Computed values

With r2SCAN ΔSCF, we obtain for the Sc–vacancy complex (ScHf–VO) in m-hafnium dioxide (charge +1, on the O site with 3 Hf at 2.04 to 2.14 Å, atom: Sc with 6 O at 2.05 to 2.24 Å, part of the defect) (remark: such values missed their lab check, which had only other elements) a Sc 2p BE shift referenced to the scandium-on-hafnium defect with charge -1 of 0.52 eV, an initial-state Sc 2p binding-energy shift with respect to the Sc_Hf defect with charge -1 of 0.56 eV and a core-hole screening contribution to the Sc 2p binding-energy shift with respect to substitutional Sc_Hf with charge -1 of -0.04 eV.
With r²SCAN, we obtain for vanadium (V, which isn't a vacancy) on Ta's site in Ta3N5 (Cmcm) (on the 8f site with 6 N neighbours at a mean 2.09 Å) a Bader charge of the V atom in charge state +4 of 1.96 e, a Bader charge of the V atom in charge state 0 of 2.05 e, a Bader charge of the V atom in charge state -1 of 1.96 e and a Bader charge of the V atom in charge state -2 of 1.79 e.
With RPBE//r2SCAN+rVV10, we obtain for the reaction NH3 → NH2* + H* (dissociative adsorption) on W(110) clean surface (1.13 nm² supercell) (remark: r2SCAN+rVV10 missed its lab check on barriers) an Ea from the adsorbed state of 1.01 eV, a transition-state energy relative to the separated reactants of 0.26 eV and an Ea,rev of 1.69 eV.
Calculations on oxygen vacancy near the a-HfO2/a-SiO2 interface (model 2) (1.2 Å into the amorphous SiO2 from interface 1, total charge 0, reaction: Si-Si + H2 → Si-H + H-Si) with r²SCAN (remark: one path at one site in one model; an end point may not be fully relaxed; may include a change elsewhere in the stack; not checked against measurements) yield an EIS relative to neutral site + H2(g) of -0.05 eV and a ΔETS vs. neutral site + H2(g) of 2.38 eV.
Calculations on V_O near the SiO2/polar-face 4H-SiC interface (model 3) (0.6 Å into the amorphous SiO2 from interface 2, the C face, (000-1), of 4H-SiC against SiO2, total charge 0, reaction: Si-C + H2O → Si-OH + H-C) with r²SCAN (remark: one path at one site in one model; the bonds that change differ from those named; may include a change elsewhere in the stack; only H's modes are counted, with one too many at the saddle; not checked against measurements) yield a ΔE_ZPE‡ (forward, H) of -0.097 eV, a zero-point energy contribution to the forward reaction barrier for deuterium of -0.069 eV, a zero-point vibrational energy correction to the reverse activation barrier, ordinary hydrogen (¹H) of -0.067 eV, a ZPE correction to the reverse activation energy (D) of -0.048 eV, a ΔZPE of reaction for H of -0.029 eV and a zero-point vibrational energy (ZPVE) correction to the energy of reaction, deuterium case of -0.021 eV.
With HISS, we obtain for an N dangling bond (two Si back-bonds) carrying added H in the interface region of Si3N4 on polar Al0.25Ga0.75N (Al0.25Ga0.75N(000-1)/a-Si3N4, N face, interface 2, distance 3.4 Å into a-Si3N4) (remark: one site in one model; a lower structure may be missing; not checked against measurements) a binding energy relative to an isolated H atom with the Fermi level at midgap of Al0.25Ga0.75N (positive = bound) of 4.51 eV and a H binding energy relative to the gas-phase atom (positive when bound, electron chemical potential at the Al0.25Ga0.75N CBM) of 2.28 eV.
Calculations on a Fe dopant on an Y site (FeY) in bixbyite yttrium(III) oxide (charge -1, spin 2, on the Y site with 6 O at a mean 2.28 Å, about Ci symmetry, nucleus: Fe with 6 O at 2.22 to 2.31 Å, part of the defect and with the most spin) with HSE (remark: transition-metal guests' couplings missed their lab check; the orbital term is left out, and may be large) yield a ⁵⁷Fe hyperfine principal value of smallest magnitude of -13.5 MHz, a principal value of A(⁵⁷Fe) with the middle absolute value of -21.2 MHz, a largest-magnitude principal component of A(⁵⁷Fe) of -33.6 MHz and a core spin-polarisation part of the isotropic HFCC a_iso of ⁵⁷Fe of -32.0 MHz.
With r²SCAN, we obtain for oxygen vacancy with incorporated nitrogen near the interface between amorphous SiO2 and the amorphous InGaZnO4 beneath it (depth in a-InGaZnO4 = 2.2 Å, relative to interface 2) (remark: one site in one model; a metastable level in HSE06; the glass itself may hold the carrier; the passivant doesn't stay bonded at the defect; the defect moves or rebonds away from this site; includes a wider rearrangement of the stack; an unsure charge correction; the same calculation in HSE06 missed its lab check) a thermodynamic charge-state transition energy (+4/+3) measured from the valence band top of amorphous InGaZnO4 of 0.99 eV.
Calculations on a Ga atom (neighbours O at 1.91, 1.92, 2.11 and 2.17 Å; H at 1.54 Å; nearest metal Ga at 2.83 Å; 1.54 Å from the defect) at an O vacancy with one H 2.6 Å away (charge -1; as H on metal; the missing O was bonded to 3 Ga; the metals nearest to the vacant site are Ga at 1.4 Å, Ga at 1.6 Å, Ga at 2.2 Å, Ga at 3.4 Å and Zn at 3.4 Å) in Ga-Zn-O in the amorphous phase (Ga:Zn at. ratio 2:1) with LAK on r2SCAN geometries (remark: such values missed their lab check; a learned potential made the glass; metals trap two of the electrons; the sign means little, as η is near 1) yield a C_Q(⁷¹Ga) of 39.9 MHz and an asymmetry ηQ of the quadrupole coupling tensor of 0.98.
Calculations on the reduction [Ni(NH3)6]³⁺ + e⁻ = [Ni(NH3)6]²⁺ in aqueous solution with PBE0-D3(BJ)/SMD//B3LYP-D4 with no outer waters and a literature proton hydration energy (remark: the same calculation in ωB97M-V/SMD missed its lab check; the method's mean absolute error on like measurements is 0.38 V) yield an E° vs SHE of 1.60 V.
Calculations on an O atom (bonded to 3 Hf at 2.04 to 2.16 Å; 2.2 Å from the defect's centre; 4.5 Å into the amorphous HfO2 from the SiO2/HfO2 interface nearest the channel's lower face) at an O vacancy (charge 0; 4.5 Å into the amorphous HfO2 from the SiO2/HfO2 interface nearest the channel's upper face) in a stack of HfO2/SiO2/Si(001) with PBEsol ΔSCF on HSE06 geometries (remark: atoms' shifts narrowly missed their lab check; one small model of the interface; without the defect, a final state kept from drawing electrons into an empty level; a final state kept from drawing electrons into an empty level) yield an O 1s binding energy shift with respect to the same atom without the defect of -0.11 eV, an initial-state O 1s binding energy shift relative to the same atom in the defect-free structure of -0.02 eV and a final-state contribution to the O 1s core-level shift relative to the same atom without the defect of -0.09 eV.
Calculations on the bond-breaking step MoI4* → MoI3* + I* on aluminum-precovered molybdenum (110), 14.3 Al nm⁻² (supercell area of 1.12 nm²) with optB88-vdW//rev-vdW-DF2 (remark: the same calculation in rev-vdW-DF2 missed its lab check on clean surfaces' barriers) yield an activation energy from the adsorbed reactant of 0.25 eV and an apparent activation barrier, referenced to the gas-phase reactant of -4.10 eV.
With HSE, we obtain for a Mo dopant on a Ga site (MoGa) in beta-gallia (C2/m, monoclinic) (4-fold O-coordinated Ga site, mean distance 1.84 Å, total magnetic moment 0 μB for q = +3 and 1 μB for q = +2, metastable configuration for q = +2) (remark: the host also self-traps holes; such barriers missed their lab check, and real ones can be far lower) a classical activation energy for hole capture at charge +2, from the CC diagram of 0.06 eV and a Marcus barrier height for hole trapping at the defect with charge +2 of 0.05 eV.
With HSE06 ΔSCF on r2SCAN+rVV10 geometries, we obtain for a C atom (bonded to 3 H and Si; one of 3 alike) of intact adsorbed SiMe3Cl on bare hexagonal La2O3(0001) surface (surface coverage 0.83 nm⁻²) (remark: not checked against measurements; at best metastable, as a reacted form is lower; a little less sure, as it converged slowly) a C 1s CLS (ref.: C bonded to 3 H and 1 Si in gas-phase TMSCl) of -0.76 eV.
Calculations on the reaction Zr(py)* + 4 F* → Zr vacancy + ZrF4(py)(g) (py = pyridine) at a top Zr atom (originally bonded to 6 F; already out on the surface, 6.4 Å from its lattice site) on ZrO2(-111) (monoclinic, fluorinated surface, 18.0 F/nm²) (with surface reconstruction, 1.33 nm² surface cell) with r2SCAN+rVV10 (remark: not checked against measurements; includes a rearrangement of the surface; the surface has many rebuilt forms, and lower ones may exist; the surface is metastable, as it has a lower form) yield an etch product desorption energy of 3.14 eV.
With RPBE//rev-vdW-DF2, we obtain for the reaction CF2O* → CFO* + F* on Rh(100) (remark: the reactant is unbound in this method, so this means little) an activation energy from the adsorbed reactant of 0.14 eV.